Calculated properties

Crystal	Space group	Theory	Result
TbAl3	R-3m	DFT-r2SCAN	interband ε2 (0.5 eV) 58; interband ε2 (0.75 eV) 33; interband ε2 (1 eV) 29; interband ε2 (1.25 eV) 31; interband ε2 (1.5 eV) 32; interband ε2 (2 eV) 27
hexagonal Nb3InB2	P63/mmc	DFT-r2SCAN	states at the Fermi level per eV per atom of its element (Nb 4d) 0.67; states at the Fermi level per eV per atom of its element (In 5s) 0.011; states at the Fermi level per eV per atom of its element (In 5p) 0.080; states at the Fermi level per eV per atom of its element (B 2p) 0.043
monoclinic AgCu2TeO6	C2/c	r2SCAN+U	sizes of spin moments (with spin-orbit coupling, Ag) 0.39 μB; sizes of spin moments (with spin-orbit coupling, Cu) 0.69 μB
tetragonal Y2MgGa9	P4/mmm	DFT-r2SCAN	electrons per atom (filled shells, Y 4d) 2.4; band centre from the Fermi level (filled shells, Y 4d) -2.77 eV; electrons per atom (filled shells, Ga 4s) 1.2; band centre from the Fermi level (filled shells, Ga 4s) -6.02 eV; electrons per atom (filled shells, Ga 4p) 2.0; band centre from the Fermi level (filled shells, Ga 4p) -3.54 eV
triclinic Co3Cr4(PO4)6	P-1	r2SCAN+U	largest spin moment within a sphere 2.62 μB
rhombohedral RbNa6BiO6	R-3m	DFT-r2SCAN	electrons per atom (filled shells, Rb 4p) 5.9; band centre from the valence band top (filled shells, Rb 4p) -10.95 eV; electrons per atom (filled shells, Bi 6s) 1.1; band centre from the valence band top (filled shells, Bi 6s) -7.89 eV; electrons per atom (filled shells, Bi 6p) 1.2; band centre from the valence band top (filled shells, Bi 6p) -2.91 eV
Y2Pt4In3Ge	P-4m2	DFT-r2SCAN	plasma frequency 3.81 eV; rms Fermi velocity 6.21 ×10⁵ m/s; resistivity times mean free path 21.8 ×10⁻¹⁶ Ω m²; lowest plasma frequency 2.30 eV; highest plasma frequency 4.37 eV; resistivity times mean free path along best axis 16.4 ×10⁻¹⁶ Ω m²
tetragonal MnNi15Zn4	P4/mmm	DFT-r2SCAN	plasma frequency 4.24 eV; rms Fermi velocity 3.47 ×10⁵ m/s; resistivity times mean free path 11.5 ×10⁻¹⁶ Ω m²; lowest plasma frequency 3.61 eV; highest plasma frequency 4.52 eV; resistivity times mean free path along best axis 9.89 ×10⁻¹⁶ Ω m²